Computed values

When K2CaGe2S4 in C2/m is calculated with AM05, the formation energy per atom is -1.1 eV/atom.
We ran DD-PBE0 on CsAlF4 (caesium tetrafluoroaluminate) in #123 (on the lattice of RbAlF4) and found that its calculated minimum direct band gap is 13.04 eV.
We ran LDA on TiCsO6Cl in #149 and found that its C33 is 85.45 GPa, its C44 is 17.76 GPa, its Hill-averaged Poisson ratio is 0.333, its polycrystalline longitudinal sound velocity is 5.291 km/s, its S-wave velocity of the polycrystalline material is 2.649 km/s and its Debye temperature (elastic) is 361.0 K.
We ran PBEsol on AlTi2LaC in #123 and found that its volume is 18 Å³/atom.